Task: estimate the r²SCAN result for barium palladium tin germanide (Ba2Pd6SnGe) [C2/m].
Answer: closest Pd–Ge contact distance 2.48 angstrom, closest Pd–Sn contact distance 2.65 angstrom and closest Ba–Pd contact distance 3.23 angstrom

Q: What does r²SCAN give for the Sc-Ir-Ag compound Sc3IrAg2 [Cmmm]?
A: The spectral position of the reflectivity minimum is 470 nm and the reflectance at the dip minimum is 30 %.

Q: What does r²SCAN give for the Ni-Zn compound Ni5Zn4 [I4/mmm]?
A: The net magnetization is 0.1 μB per atom.

Q: What does r2SCAN shifted to the HSE06 gap give for double perovskite IrMgNd2O6?
A: The n_∞ is 2.45, the high-frequency dielectric constant is 6.02, the refractive index at 589 nm is 1.06, the long-wavelength Δn is 0.242, the birefringence at 589 nm is 0.343 and the direct absorption onset at α = 1 μm⁻¹ is 1.53 eV.

Q: What does r2SCAN + spin-orbit coupling give for C10H16N2O8 [P-1]?
A: The spin splitting of the valence band is 0.00 meV, the valence-band spin-splitting strength α_v is 0.00 eV Å, the spin splitting Δ_CB is 0.00 meV and the spin-splitting coefficient α_CB is 0.00 eV Å.

Task: estimate the r²SCAN result for Ba2Zn5Ga3 [P-4m2].
Answer: imaginary part of the interband dielectric function at 3 eV 12 and imaginary part of the interband dielectric function at 5 eV 5.1

Task: estimate the HSE06 result for calcium iodide (CaI2) [P-3m1].
Answer: calculated lowest direct bandgap 5.21 eV, calculated energy gap including spin-orbit interaction 4.24 eV and calculated direct gap E_g,dir with spin-orbit coupling included 4.90 eV
In experiments on it, the band gap is 6.0 eV.

Task: estimate the r²SCAN result for the Rh-Pt compound Rh5Pt [Amm2].
Answer: atomic volume 14 Å³/atom